Crystal, Case, Method, Remark, "IE shift vs. bare film (from bulk Ev, avg. of both faces) [eV]"
a free-standing (100) film of 8 cation layers cut from tetragonal (P42/nmc) Hf0.5Zr0.5O2, "indexed on a 3.6 × 3.6 × 5.2 Å cell, Hf and Zr in alternate planes, with 3 × (O replaced by NH) on each face per 37 Å² cell", one-shot HSE06 on r2SCAN+rVV10 orbitals and geometries, not checked against measurements; the bare film is only metastable; it may have no barrier to the lower form; sensitive to the arrangement of H; only metastable, -1.74
polar o-phase (Pca21) ZrO₂ (011) film with 8 layers of metal ions and vacuum on both sides, "polar axis c, with 5 H2O taken up on each face per 38 Å² cell", r2SCAN+rVV10, not checked against measurements; the bare film is only metastable; some molecules are loosely bound and turn easily; sensitive to the arrangement of H, 0.08
a free-standing (010) film of 6 cation layers cut from polar orthorhombic (Pca21) HfO2, "polar axis c, with 2 NH3 taken up on each face per 26 Å² cell", HSE06 on r2SCAN+rVV10 geometries, not checked against measurements; the bare film is only metastable; sensitive to the arrangement of H, -3.41